First-principles data

DFT (r2SCAN) run on Na4WO5 (C2/m) finished: magnetic moment per atom = 0.00 μ_B/atom
hybrid DFT (HSE06) run on Cr5O12 (R-3c) finished: magnetic moment per atom = 0.00 μ_B/atom
DFT (r2SCAN) run on Cr5C2Se (Cmmm) (remark: the magnetic order is undecided) finished: magnetic moment per atom = 0.16 μ_B/atom
r2SCAN+U+rVV10 run on Y2BiNiO6 (P1) (remark: the magnetic order is undecided) finished: magnetic moment per atom = 0.07 μ_B/atom
DFT (PBEsol) run on BaNiN (P42/mmc) finished: magnetic moment per atom = 0.00 μ_B/atom
DFT (r2SCAN) run on Hf9Zr5Ge2O32 (P-42m) finished: magnetic moment per atom = 0.00 μ_B/atom
DFT (r2SCAN) run on Sc2HfSi (P42/n) (remark: the magnetic order is undecided) finished: magnetic moment per atom = 0.08 μ_B/atom
DFT (r2SCAN) run on NaSmUO5 (P21/c) (remark: 4f moments left out) finished: magnetic moment per atom = 0.00 μ_B/atom
r2SCAN+rVV10 run on CuNiFeS4 (Imma) finished: magnetic moment per atom = 0.20 μ_B/atom
DFT (r2SCAN) run on Si2OF6 (R-3) finished: magnetic moment per atom = 0.00 μ_B/atom
DFT (r2SCAN) run on Y4Co18NiOs (Imm2) finished: magnetic moment per atom = 1.29 μ_B/atom
hybrid DFT (HSE06) run on BaV3NS4 (Pmmn) finished: magnetic moment per atom = 0.00 μ_B/atom
DFT (r2SCAN) run on YMgCo2 (Pmma) finished: magnetic moment per atom = 0.80 μ_B/atom
r2SCAN+rVV10 run on MoTcBr7 (P-1) finished: magnetic moment per atom = 0.00 μ_B/atom
r2SCAN+rVV10 run on Y2TaPdS6 (P-1) (remark: the magnetic order is undecided) finished: magnetic moment per atom = 0.03 μ_B/atom
r2SCAN+U run on In3Ga4V9O24 (P-3m1) (remark: the magnetic order is undecided) finished: magnetic moment per atom = 0.00 μ_B/atom
DFT (r2SCAN) run on Hf3TiN5 (Cm) finished: magnetic moment per atom = 0.00 μ_B/atom
DFT (r2SCAN) run on BaZrNbSe5 (P-6) finished: magnetic moment per atom = 0.12 μ_B/atom
hybrid DFT (HSE06) run on ferric oxide (Fe2O3) (P-6m2) finished: magnetic moment per atom = 0.00 μ_B/atom [lab value: Fe2O3 (γ, spinel with vacant octahedral sites, Fd-3m): saturation moment per atom = 0.495 μB (per Fe8/3O4 formula unit)]
DFT (r2SCAN) run on MnAlSi2 (C2/m) (remark: the magnetic order is undecided) finished: magnetic moment per atom = 0.46 μ_B/atom
DFT (r2SCAN) run on NiPdCu (I4mm) (remark: the magnetic order is undecided) finished: magnetic moment per atom = 0.31 μ_B/atom
r2SCAN+rVV10 run on Mn5PtAs2 (Amm2) (remark: the magnetic order is undecided) finished: magnetic moment per atom = 0.00 μ_B/atom
rev-vdW-DF2 run on Hf25Te52 (R-3) finished: magnetic moment per atom = 0.00 μ_B/atom
DFT (r2SCAN) run on silicon oxide phosphate (Si5O(PO4)6) (R-3) finished: magnetic moment per atom = 0.00 μ_B/atom